Formula & System & Theory & Remark & Result \\
\hline
pair of neutral B and Br atoms in vacuum & lowest-lying state found, classical elastic scattering, repulsive part of the interaction, vs. relative kinetic energy & scalar-relativistic Hartree-Fock & not checked against measurements & momentum-transfer cross section at 100 eV 2.41 Å²; momentum-transfer cross section at 300 eV 1.26 Å²; momentum-transfer cross section at 1000 eV 0.553 Å²; momentum-transfer cross section at 3000 eV 0.221 Å² \\
the aqueous equilibrium [RuO(OH)4] + H2O2 ⇌ [RuO(O2)(OH)2(H2O)] + H2O & ligand, in any protonation state: peroxide & PBE0-D3(BJ)/SMD//B3LYP-D4 with no outer waters & not checked against measurements, and ωB97M-V/SMD's mean absolute error on binding constants is 8.1 log units; a ligand is largely a radical, so the oxidation state is only formal & logarithm of the equilibrium constant (log_10 K) at 25 °C 3.9 \\
low-density a-InGaZnO$_{4}$ model with ρ = 4.75 g·cm⁻³ & Zn atom (bonded to 3 O at 1.87 to 1.89 Å), melt-quench model no. 8, without defects & r2SCAN with semicore states & such values missed their lab check; a learned potential made the glass & ⁶⁷Zn NMR quadrupolar coupling parameter C_Q 56.5 MHz \\
bare Mo(110) & HfCl4 adsorbed on a full inhibitor layer of butylphosphonic acid (bound by BuPO3H2 → PC4H10O3* + ½ H2; 5.9 per nm²), less one molecule per cell,, 1.54 nm² cell & transition-state theory on optB88-vdW//r2SCAN+rVV10 & not checked against measurements; the reference layer relaxed to a lower form; with estimated vibrations & log10(k$_{des}$/s⁻¹) for molecular desorption at 150 °C 11.5; log10(k$_{des}$/s⁻¹) for molecular desorption at 250 °C 12.5; log10(k$_{des}$/s⁻¹) for molecular desorption at 350 °C 13.1 \\
amorphous SiO$_{2}$ surface bearing 4.1 OH groups per nm² & reaction [C11H19O2]* + Hf(NMe2)4 → NMe2* + [C11H19O2]Hf(NMe2)3 (Hf(NMe2)4 = tetrakis(dimethylamido)hafnium) at a full inhibitor layer of 2,2,6,6-tetramethyl-3,5-heptanedione (enol) (bound by Hthd + OH* → C11H19O2* + H2O; 1.4 per nm²), supercell area of 1.45 nm² & ωB97M-V//r2SCAN+rVV10 & not checked against measurements; one patch of a glass that a learned potential made; the reference layer relaxed to a lower form; the slab has a lower form & reaction energy to the adsorbed products, relative to the separated reactants -1.42 eV; ΔE$_{r}$ for non-interacting reactants going to non-interacting products -0.71 eV \\
indium zinc oxide (amorphous, 1 In per 3 Zn) & O atom (neighbours Zn at 1.87 Å (which has 3 O), Zn at 2.00 Å (5 O), Zn at 2.01 Å (4 O), In at 2.26 Å (6 O); 3.16 Å from the defect) at an O vacancy (charge 0; the missing O was bonded to 1 In and 3 Zn; nearest metals Zn at 1.7 Å, Zn at 1.8 Å, In at 2.0 Å, Zn at 2.4 Å and In at 3.3 Å) & LAK on r2SCAN geometries & such values missed their lab check; a learned potential made the glass & ¹⁷O quadrupolar coupling constant C_Q -2.56 MHz; electric field gradient asymmetry parameter 0.38 \\
clean Co(0001) single-crystal surface & ordered monolayer of the carboxylic acid C9H18O2 (R-COOH → RCOO* + ½ H2, R = octyl), 5.44 molecules/nm², 2 per cell & r2SCAN+rVV10 on rev-vdW-DF2 geometries & not checked against measurements & grafting energy per molecule from the vapour onto the ungrafted surface (favourable when negative) -1.69 eV; substrate workfunction (WF) before SAM deposition 5.13 eV \\
AlN(0001) with 0.75 ML NH$_{2}$ and 0.25 ML NH$_{3}$ together capping every top Al atom & surface N atom (bonded to 2 H and Al, and to Al of the adsorbate; donating 2 H bonds to N; 0.1 Å above the adsorbate-free surface's top heavy atom) beside intact adsorbed AlMe2(OiPr), surface coverage 1.00 nm⁻² & r2SCAN ΔSCF on r2SCAN+rVV10 geometries & its lab check passed, but had no case like this; the slab has an unscreened polarization field; the slab's own field lowers the top's lines by roughly 0.55 eV against the substrate's & BE(N 1s) relative to E$_{vac}$ of the surface prior to adsorption (single-line experimental calibration) 402.01 eV; nitrogen 1s core-electron binding energy shift (ΔCEBE) from the same level in the substrate 1.31 eV; initial-state term of ΔE$_{B}$(N 1s) relative to the substrate line 0.57 eV \\
gas-phase reaction OCHCHCO → OCCHCO + H & - & r2SCAN-D4//PBE0-D3(BJ) & not checked against measurements & 298 K enthalpy of reaction 348.2 kJ mol⁻¹ \\
complexation reaction [RuOF$_{4}$(H$_{2}$O)] + HF ⇌ [RuOF$_{4}$(HF)] + H$_{2}$O in aqueous medium & - & PBE0-D3(BJ)/SMD//B3LYP-D4 with no outer waters & not checked against measurements, and ωB97M-V/SMD's mean absolute error on binding constants is 8.1 log units & logarithm of the equilibrium constant (log_10 K) at 25 °C -9.1 \\
CH$_{3}$NH$_{2}$_ad → CH$_{3}$NH_ad + H_ad on δ-Ni$_{2}$Si (100) (Ni-terminated, axes b < a < c) & - & rev-vdW-DF2 & not checked against measurements & ΔE$_{rxn}$ (species adsorbed separately) 0.18 eV \\
polar orthorhombic (Pca21) HfO2 with La on 6.25% of the cation sites, Gd on 6.25% of the cation sites and compensating vacancies on 3.12% of the O sites & stress-free, one quasi-random Hf28La2Gd2O62 cell & DFT-LDA & - & mean strain-clamped static permittivity, electronic plus ionic 24.4; static dielectric constant along the long a axis at fixed strain 20.3; strain-clamped static dielectric constant ε$_{bb}$ 24.3; ε$_{cc}$(0) at fixed strain, c being the polar axis 28.5 \\